{"formula": "Mg3La3Pd2In", "sg": "P-62m", "case": "(10-10) surface, 19.6 Å film", "xc": "r2SCAN", "density of states within about 0.2 eV of the Fermi level [states/eV per atom]": 0.738}
{"formula": "HgTe₅Zn₄", "sg": "I4̄m2, no. 119", "xc": "PBEsol", "elastic Debye temperature [K]": 200.3}
{"formula": "Ge₂N₈SiSn₃", "sg": "R3m, no. 160", "case": "neutral missing germanium atom (VGe) (6-fold site), 56-atom cell, μi = μi(pure element)", "xc": "MACE-MPA-0 (machine-learned potential)", "formation energy [eV]": 2.5}
{"formula": "Ir₈Nb (110) surface", "sg": "I4/mmm, no. 139", "case": "t_film = 5.8 Å", "xc": "HISS", "theoretical band gap [eV]": 0.0}
{"formula": "P2WO8", "case": "Si substituting for P in a sheet, 1 in 6", "xc": "HLE17", "net spin moment of the cell [μB]": 1, "largest spin moment on one atom [μB]": 0.697}
{"formula": "Nb5As4", "sg": "I4/m", "case": "Ta substituting for Nb (12-fold site), 1 in 15", "xc": "r2SCAN", "substitution energy [eV]": 0.1}
{"formula": "CCoLa₂Mg", "sg": "P4/mmm, no. 123", "case": "neutral carbon self-interstitial (Cᵢ), cell size N_atoms = 30", "xc": "r2SCAN", "largest shift of a host atom [Å]": 0.876}
{"formula": "UGeTe", "sg": "I4/mmm", "case": "(100) surface, 8.1 Å film", "xc": "PBEsol", "work function [eV]": 4.1}
{"formula": "Ba2LaAu", "sg": "P4mm", "case": "(110) surface, 5.5 Å film", "xc": "HSEsol+SOC", "work function [eV]": 2.4}
{"formula": "Al₄Ir₅Mo", "sg": "P4/mmm, no. 123", "case": "neutral missing molybdenum atom (VMo), 40-atom cell, μi = μi(pure element)", "xc": "r²SCAN+SOC", "remark": "doubtful: it includes the strain energy of another functional's geometry", "formation energy [eV]": 3.1}
{"formula": "GeCu2O4", "sg": "C2/c", "case": "V substituting for Ge, 1 in 4", "xc": "r2SCAN", "lattice constant a [Å]": 7.896, "lattice constant b [Å]": 7.892, "lattice constant c [Å]": 6.293, "mean distance from the doped site to its 4 nearest neighbours [Å]": 1.738, "change in volume per atom [%]": 0.662}
{"formula": "AlGa₂Sr (110) surface", "sg": "Pnma, no. 62", "case": "t_film = 9.1 Å", "xc": "r²SCAN+D3(BJ)", "density of states within about 0.2 eV of the Fermi level [states/eV per atom]": 0.413}